DFT results

Task: estimate the r2SCAN meta-GGA result for the (110) surface plane of intermetallic MgPt$_{6}$Al [Fm-3m, #225].
Answer: workfunction 4.75 eV

Task: estimate the r2SCAN meta-GGA result for AsLiO$_{5}$Pt [P-1, #2].
Answer: heat of formation -1.27 eV atom⁻¹

Task: estimate the r2SCAN+rVV10 result for Pd2HfS6 [R-3m].
Answer: V/N 19.9 Å3/atom

Q: What does r2SCAN meta-GGA give for BaGa$_{2}$Li$_{2}$N$_{2}$O$_{2}$ [P4$_{2}$/m, #84]?
A: The mass density is 5.24 g cm⁻³, the E$_{hull}$ (compound itself excluded from the hull) is 51 meV per atom and the cohesive energy E$_{c}$ is 4.42 eV atom⁻¹.

Q: What does r2SCAN+DMFT at 600 K with no U on the anions, paramagnetic, from the conductivity under 0.5 eV give for Sr$_{3}$Ti$_{3}$O$_{8}$ (strontium titanium oxide) [Pmma, #51]?
A: The ħω_p (DMFT, σ(ω) integrated from 0 to 0.5 eV) is 1.61 eV.

Task: estimate the Boltzmann equation in r2SCAN result for LiMoO$_{2}$ (lithium molybdenum oxide) [P-1, #2].
Answer: fraction of the phonon thermal conductivity carried by interband tunneling at 300 K (r2SCAN BTE) 3.46 %, lattice thermal conductivity anisotropy ratio κ$_{max}$/κ$_{min}$ at 300 K (BTE, r2SCAN) 3.10, lattice contribution to the thermal conductivity along the least conducting axis at 300 K, calculated by solving the BTE with the r²SCAN functional 5.48 W m⁻¹ K⁻¹, mean relative phonon linewidth at 300 K (BTE, r2SCAN) 1.51 % and average lattice thermal conductivity at 300 K from the Boltzmann transport equation with r2SCAN 12.55 W m⁻¹ K⁻¹

Task: estimate the the Boltzmann equation for a metal (on r2SCAN's electron-phonon coupling, with PBEsol's spin-orbit correction) result for CsY$_{4}$BiTe$_{4}$ (cesium yttrium bismuth telluride) [R3m, #160] (spin-orbit: if heavy).
Answer: phonon-limited electrical resistivity at 300 K (r2SCAN, including any spin-orbit correction) 67.40 μΩ-cm, r2SCAN electron-phonon resistivity at 300 K in the lowest-resistivity direction, including any SOC correction 45.15 μΩ-cm, resistivity along the most resistive direction divided by that along the least resistive (r²SCAN, any spin-orbit correction included) 100.27, electron mean free path λ at 300 K (r2SCAN, with any SOC correction) 4.9 nm, Drude momentum relaxation time of electrons at 300 K in r2SCAN, with any spin-orbit coupling correction included 8.7 fs and ρ(300 K) for 8 nm × 8 nm wire (r2SCAN, SOC-corrected where applicable) 60.8 μΩ-cm

Task: estimate the DD-r2SCANH with spin-orbit coupling result for ordered Sr$_{0.25}$Ca$_{0.75}$SbS$_{2}$F [P1, #1].
Answer: theoretical bandgap energy 1.48 eV

Task: estimate the GGA-PBEsol result for YGe$_{2}$ (yttrium germanide) [I4$_{1}$/amd, #141].
Answer: shear modulus 22 GPa and Young modulus 60 GPa

Task: estimate the r2SCAN meta-GGA result for orthorhombic-I O$_{2}$Ti.
Answer: mass density 4.78 g cm⁻³, E$_{hull}$ (compound itself excluded from the hull) 87 meV per atom and cohesive energy E$_{c}$ 6.69 eV atom⁻¹
When it is measured, the density is 4.1 g/cm³ (brookite). When O2Ti (rutile, P42/mnm) is measured, the cohesive energy is 6.5805 eV per atom (0 K).

Task: estimate the r2SCAN meta-GGA result for Cd$_{2}$ZnBr$_{6}$ (cadmium zinc bromide) [P-31m, #162].
Answer: heat of formation -1.03 eV atom⁻¹

Q: What does r2SCAN+U give for B$_{6}$Co$_{4}$O$_{13}$ [I-43m, #217]?
A: The heat of formation is -2.24 eV atom⁻¹.

Q: What does r2SCAN+rVV10 give for As$_{2}$Ga$_{2}$Ge [R3m, #160]?
A: The heat of formation is -0.33 eV atom⁻¹.

Task: estimate the HSE06 hybrid DFT result for GeMg$_{6}$S$_{6}$Se$_{2}$ [Fm-3m, #225].
Answer: heat of formation -1.25 eV atom⁻¹

Q: What does r2SCAN+rVV10 give for Bi$_{2}$Te (bismuth telluride) [P-3m1, #164]?
A: The net spin moment is 0.00 μ_B/atom.

Q: What does r2SCAN meta-GGA give for the (100) surface plane of intermetallic Os$_{7}$Ga$_{12}$Al$_{12}$ [Pm-3, #200]?
A: The surface energy σ is 1.43 J m-2.